First-principles data

MgB4 [Pnma, No. 62], magnesium-site tantalum (TaMg), 1 of 8 replaced by OFR2 (remark: doubtful: it includes the strain energy of another functional's geometry) => substitution energy E_sub 2.67 eV
Ta3Al2C [P4132], Si substituting for Al, 1 in 8 by DFT (PBEsol) (remark: doubtful) => substitution energy E_sub 0.09 eV